{"formula": "PbGeP2O8", "sg": "No. 15", "case": "at T = 300 K", "xc": "r2SCAN meta-GGA", "κL along a in a single 100 nm grain [W/(m K)]": 0.94, "lattice contribution to the thermal conductivity along b within one grain of size 100 nm [W/(m K)]": 1.9, "intragrain lattice thermal conductivity along c for a grain size of 100 nm [W/(m K)]": 1.4}
{"formula": "C15b Laves phase SnCu4Mg", "xc": "r²SCAN+SOC", "remark": "The undoped crystal's own electrons and holes change the coefficient by 10 μV/K or more up to 10²¹ per cm³ at 300 K, up to 10²¹ at 600 K and up to 10²¹ at 900 K, and the second set's often at heavier doping and lower temperature too. Those values hang on the overlap, and on giving electrons and holes the same relaxation time. r2SCAN can close a real gap. HSE06 gives these bands no gap", "300 K thermoelectric power (TEP) without doping [μV/K]": 6, "600 K thermoelectric power (TEP) without doping [μV/K]": 11, "900 K thermoelectric power (TEP) without doping [μV/K]": 17}